Calculated properties

formula; space group; functional; result
beta-calcium borohydride; No. 84; r2SCAN; "electron effective mass in the ab plane 1.0 m_e; electron effective mass along [001] 1.2 m_e"
Rb3VO3S; P21/m; r2SCAN; "me*[010] 4.0 m_e; effective electron mass at 19° to the [10−1] direction 5.5 m_e; me* along [101] 8.4 m_e"
Cs3As2F9; No. 164; r2SCAN; "electron effective mass in the ab plane 1.2 m_e; electron effective mass along [001] 1.3 m_e"
Ba4AlIr2O10; No. 36; r2SCAN; "electron effective mass along [001] 7.5 m_e; electron effective mass along [100] 9.0 m_e; me*[010] 49 m_e"
Tl2Ag(CO3)2; C2/m; r2SCAN; "me*[010] 0.19 m_e; electron m* at 15° relative to the a–b plane normal 14 m_e"
BaAgP; No. 109; r²SCAN+rVV10; "electron effective mass in the ab plane 0.14 m_e; electron effective mass along [001] 0.12 m_e"
Ca2InRuO6; C2/m; r2SCAN; "effective mass of conduction electrons along a direction inclined 6° to the reciprocal lattice vector a* 1.2 m_e; me*[010] 1.8 m_e; electron m* at 6° relative to the c axis 1.9 m_e"
Sr2MnHfS5; No. 36; r2SCAN; "electron effective mass along [100] 0.24 m_e; electron effective mass along [001] 1.1 m_e; me*[010] 4.5 m_e"
Na(H3PO4)(HSO4); No. 4; r²SCAN+rVV10; "me*[010] 0.51 m_e; effective electron mass at 25° to the [10−1] direction 0.53 m_e; me* along [101] 0.56 m_e"
Co3TeO8; No. 1; r²SCAN+U; "electron effective mass at 12° from the a axis 4.0 m_e; electron effective mass m* along a direction tilted 8° from the reciprocal axis b* 6.9 m_e; electron m* at 14° relative to the c axis 12 m_e"
Ba3Ga2Bi4; C2/c; r²SCAN+rVV10; "me*[010] 0.19 m_e; electron m* at 8° relative to the c axis 0.32 m_e; effective mass of conduction electrons along a direction inclined 8° to the reciprocal lattice vector a* 0.87 m_e"
BaInGaF6; No. 156; r2SCAN; "electron effective mass in the ab plane 0.75 m_e; electron effective mass along [001] 0.90 m_e"
Li2CdUSe4; No. 10; r2SCAN; "me*[010] 2.6 m_e; electron m* at 6° relative to the c axis 4.9 m_e; effective mass of conduction electrons along a direction inclined 6° to the reciprocal lattice vector a* 16 m_e"
CsYZnTe3; Cmcm; r²SCAN+rVV10; "electron effective mass along [100] 0.23 m_e; electron effective mass along [001] 1.2 m_e; me*[010] 4.9 m_e"
Tl3Ag(SeO4)2; P-3m1; r2SCAN; "electron effective mass in the ab plane 1.0 m_e; electron effective mass along [001] 0.36 m_e"
BaGe6N8; No. 44; r2SCAN; "electron effective mass along [100] 0.62 m_e; me*[010] 0.87 m_e; electron effective mass along [001] 1.1 m_e"
RbAgFe2Br8; P-3; r²SCAN+U+rVV10; "electron effective mass in the ab plane 15 m_e; electron effective mass along [001] 28 m_e"
K2GeSe4; No. 14; r²SCAN+rVV10; "me*[010] 3.3 m_e; electron m* at 6° relative to the a–b plane normal 4.2 m_e; electron effective mass at 6° from the a axis 5.8 m_e"
Ra3V2S8; No. 166; r²SCAN+rVV10; "electron effective mass in the ab plane 2.3 m_e; electron effective mass along [001] 2.3 m_e"
NaLiCeS3; No. 11; r2SCAN; me*[010] 34 m_e
SrLaScO4; No. 107; r2SCAN; "electron effective mass in the ab plane 0.69 m_e; electron effective mass along [001] 1.0 m_e"
C13H15Cl2NO; No. 4; r²SCAN+rVV10; "me*[010] 5.3 m_e; effective mass of conduction electrons along a direction inclined 3° to the reciprocal lattice vector a* 13 m_e; electron m* at 3° relative to the c axis 40 m_e"
C15H14F3N3O3; No. 2; r²SCAN+rVV10; electron effective mass along [100] 3.1 m_e
In2VF4; No. 139; r²SCAN+U; "electron effective mass in the ab plane 0.43 m_e; electron effective mass along [001] 0.56 m_e"
Rb2MgTiS4; No. 82; r²SCAN+rVV10; "electron effective mass in the ab plane 1.6 m_e; electron effective mass along [001] 5.6 m_e"
C4H4ON2S; P-1; r²SCAN+rVV10; "electron effective mass m* along a direction tilted 4° from the reciprocal axis b* 1.2 m_e; electron m* at 13° relative to the c axis 3.2 m_e; effective mass of conduction electrons along a direction inclined 15° to the reciprocal lattice vector a* 9.0 m_e"
Ti2RhIrAs2; No. 6; r2SCAN; "me* along [10−1] 0.69 m_e; electron effective mass perpendicular to that direction 0.68 m_e"
KSnPS4; No. 14; r2SCAN; "me*[010] 0.60 m_e; electron effective mass at 12° from the a axis 1.2 m_e; electron m* at 12° relative to the a–b plane normal 1.2 m_e"
Ba4SbAsBr2; No. 10; r²SCAN+rVV10; "effective mass of conduction electrons along a direction inclined 18° to the reciprocal lattice vector a* 0.43 m_e; me*[010] 0.44 m_e; electron m* at 18° relative to the c axis 0.48 m_e"
BiAlTeO6; No. 163; r2SCAN; "electron effective mass in the ab plane 0.45 m_e; electron effective mass along [001] 0.71 m_e"
BaNiSc2S4; Cmcm; r2SCAN; "electron effective mass along [100] 0.59 m_e; me*[010] 1.8 m_e; electron effective mass along [001] 1.9 m_e"
Sc2NiPdSb2; Pm; r2SCAN; "effective mass of conduction electrons along a direction inclined 22° to the reciprocal lattice vector a* 0.59 m_e; me*[010] 1.1 m_e; effective electron mass at 3° to the [10−1] direction 1.2 m_e"